Simulation summary

non-crystalline Al2O3 with F, in reconstructed form, one impact of a neutral 5 eV H atom, incident along the normal, aimed at a point 0.1 Å from the highest Al atom, on a line that passes 0.84 Å from F 1.3 Å above the top and 0.10 Å from Al at the top, slab at 0 K / r2SCAN molecular dynamics (remark: one trajectory, not a mean; a learned potential made the glass) / largest depth attained by H along the inward normal from the uppermost host atom (negative above it) -1.15 Å / r_min(projectile–Al) over the trajectory 1.32 Å / r_min(projectile–F) over the trajectory 1.03 Å / r_min(projectile–O) over the trajectory 1.68 Å / highest recoil energy among the slab's aluminum atoms 0.14 eV / highest recoil energy among the slab's oxygen atoms 0.10 eV